Simulation summary

| Crystal | Symmetry | Case | Functional | Shortest V–Te bond length, q = 0 [Å] | off-centre displacement of the V atom at charge 0 [Å] | Shortest V–Te bond length, q = -1 [Å] | off-centre displacement of the V atom at charge -1 [Å] |
|---|---|---|---|---|---|---|---|
| alpha-As2Te3 | C2/m | vanadium (V, which isn't a vacancy) on As's site, on the 4i site with 6 Te neighbours at a mean 2.87 Å | r²SCAN+rVV10 | 2.75 | 0.11 | 2.77 | 0.13 |